Computed values

cubic manganese(II) fluoride (MnF<sub>2</sub>) (Pa-3) by PBE => magnetic moment per atom 0.0 μB per atom
K3Be2ZnAs3 (P-62m) by r²SCAN+rVV10 => mean atomic volume 24 Å3/atom
tetragonal CsTlF<sub>3</sub> (I4/m) by r²SCAN+rVV10 => mass density 6.18 g/cm³, cohesive energy (E<sub>coh</sub>) 3.64 eV/atom
VF4 (I41md) by r²SCAN+U => magnetic moment per atom 0.2 μB per atom
FeCrO4 (Cmcm) by r²SCAN+U => magnetic moment per atom 0.7 μB per atom
orthorhombic URuSi (Pnma) by r2SCAN => mass density 11.50 g/cm³, energy above the lowest-energy combination of other phases 20 meV per atom, cohesive energy (E<sub>coh</sub>) 6.15 eV/atom, DOS at the Fermi level 0.78 per eV per atom
orthorhombic Cs<sub>2</sub>Ga<sub>2</sub>GeAs<sub>4</sub> (Ima2) by r2SCAN => mean atomic volume 30 Å3/atom
tetragonal RbTlSe<sub>2</sub> (I4/mcm) by r2SCAN => mass density 5.85 g/cm³, energy above the lowest-energy combination of other phases -40 meV per atom, cohesive energy (E<sub>coh</sub>) 2.78 eV/atom
monoclinic PbCdOCl<sub>2</sub> (P2<sub>1</sub>/c) by r2SCAN => heat of formation -1.4 eV/atom
orthorhombic Zn<sub>2</sub>FeO<sub>3</sub> (Cmc2<sub>1</sub>) by HSE06 => heat of formation -1.5 eV/atom
hexagonal Ac<sub>2</sub>MgSiO<sub>6</sub> (P6<sub>3</sub>mc) by PBE0 => PBE0 band gap 6.58 eV
trigonal NaMgGaH<sub>6</sub> (P-31c) by r2SCAN => magnetic moment per atom 0.0 μB per atom
monoclinic Li<sub>2</sub>WO<sub>4</sub>·H<sub>2</sub>O (P2/c) by G0W0 from r²SCAN, before the exciton => one-shot GW bandgap before subtracting the exciton binding energy 6.21 eV
tetragonal LaOsSi<sub>3</sub> (I4mm) by PBE => magnetic moment per atom 0.0 μB per atom
orthorhombic Hg<sub>4</sub>I<sub>7</sub>Br (Pmm2) by r²SCAN+D3 => magnetic moment per atom 0.0 μB per atom
tetragonal ErSF (P4/nmm) by HSE06 (remark: 4f levels left out) => calculated minimum direct energy gap 2.14 eV
cubic TaZn<sub>3</sub> (Pm-3m), nonmagnetic calculation by r2SCAN => modulus of rigidity (G) 83 GPa, Young's modulus 210 GPa
orthorhombic LiCoCrO<sub>4</sub> (Imma) by r²SCAN+U => mean atomic volume 10 Å3/atom
tetragonal Mn<sub>4</sub>SnSe<sub>2</sub> (I4/mmm) by HSE06 => calculated minimum direct energy gap 1.26 eV
Sr2FeO4 (Cmce), double counting: following, kelvin: 600 by PBEsol+DMFT at 600 K, paramagnetic => paramagnetic bandgap E<sub>g</sub> calculated with DMFT 0.0 eV, largest dynamically screened local magnetic moment along a single axis in the paramagnetic phase (DMFT) 3.8 μ_B, largest unscreened (instantaneous) local moment along one axis within DMFT 3.93 μ_B
orthorhombic MnV<sub>4</sub>N<sub>5</sub> (Cmcm) by r2SCAN => mass density 6.34 g/cm³, DOS at the Fermi level 0.122 per eV per atom
orthorhombic TmPdSn (Pnma) by PBE => heat of formation -0.9 eV/atom
CrBeB (P-62m) by PBE => bulk modulus B 244 GPa
hexagonal CeOF<sub>2</sub> (P6<sub>3</sub>/mmc) by r2SCAN => heat of formation -3.9 eV/atom
cubic cesium silver antimony chloride by r2SCAN => modulus of rigidity (G) 11 GPa, Young's modulus 29 GPa
hexagonal RbSnAs (P6<sub>3</sub>mc) by r²SCAN+rVV10 => magnetic moment per atom 0.0 μB per atom
rhombohedral Hf<sub>3</sub>In (R3m) by r2SCAN => modulus of rigidity (G) 34 GPa, Young's modulus 92 GPa
Mn2Cu3Ge (P63/mmc) by r2SCAN => magnetic moment per atom 0.0 μB per atom
cubic TlHgF<sub>3</sub> (Pm-3m) by r2SCAN => mean atomic volume 19 Å3/atom
rhombohedral BaMnF<sub>6</sub> (R-3m) by PBE => magnetic moment per atom 0.0 μB per atom
cubic LaNi<sub>4</sub>F<sub>12</sub> (Im-3) by r2SCAN => mean atomic volume 13 Å3/atom
orthorhombic KMoF<sub>6</sub> (Immm) by r²SCAN+U => heat of formation -2.8 eV/atom [experimental value: KMoF6 (phase not stated): formation enthalpy -2075 kJ/mol]